Simulation summary

formula & system & theory & density of states within about 0.2 eV of the Fermi level [states/eV per atom] \\
\hline
hexagonal trinickel nitride & +1% [1-100] uniaxial strain & optB88-vdW & 0.604 \\